{"formula": "tetragonal LaIrGa3(100) surface", "sg": "I4mm", "case": "4.3 Å film", "xc": "GGA-PBEsol", "electron work function [eV]": 3.81}
{"formula": "tetragonal Zr2MoGe2(100) surface", "sg": "P4/mbm", "case": "6.8 Å film", "xc": "vdW-DF3-opt2", "electron work function [eV]": 4.20}
{"formula": "tetragonal HfCuSi2(100) surface", "sg": "P4/nmm", "case": "7.3 Å film", "xc": "r²SCAN", "electron work function [eV]": 4.44}
{"formula": "monoclinic Tl2RuCl2Br4(001) surface", "sg": "C2/m", "case": "17.5 Å film", "xc": "GGA-PBEsol", "electron work function [eV]": 5.67}
{"formula": "monoclinic Ca3YHf2As6(010) surface", "sg": "C2/m", "case": "17.8 Å film", "xc": "r2SCAN+SOC", "electron work function [eV]": 4.64}
{"formula": "trigonal diiron silicide (Fe2Si)", "sg": "P-3m1", "case": "(11-20)-oriented surface, 7.8 Å film", "xc": "SOGGA", "electron work function [eV]": 4.94}
{"formula": "cubic TaNi2Al(110) surface", "sg": "Fm-3m", "case": "8.4 Å film", "xc": "LDA", "electron work function [eV]": 4.68}
{"formula": "HfTi2C3", "sg": "I4/mmm", "case": "(110) surface, 13.3 Å film", "xc": "r2SCAN+SOC", "electron work function [eV]": 4.29}
{"formula": "Hf3SnSe6Te2", "case": "arsenic on the tellurium site (next to 3 Hf) in a sheet, 1 in 6", "xc": "GAM", "remark": "doubtful", "electron work function [eV]": 5.39}
{"formula": "MoSi2", "sg": "Pnma", "case": "(001) surface, 8.4 Å film", "xc": "HSE", "electron work function [eV]": 3.73, "experiment": "MoSi2 (I4/mmm): work function 4.73 eV"}
{"formula": "La3CoBi", "sg": "I4/mcm", "case": "(100) surface, 11.2 Å film", "xc": "WC", "electron work function [eV]": 1.24}
{"formula": "double perovskite Sr2CoOsO6(100) surface", "sg": "I4/m", "case": "11.0 Å film", "xc": "SOGGA", "remark": "doubtful", "electron work function [eV]": 4.55}